{"formula": "Co2Cu3Ni3", "sg": "Pm", "xc": "EAM (force field)", "bulk modulus B0 [GPa]": 159}
{"formula": "Nb3Ru6AlAg2", "sg": "Immm, No. 71", "xc": "PBEsol", "bulk modulus B0 [GPa]": 240}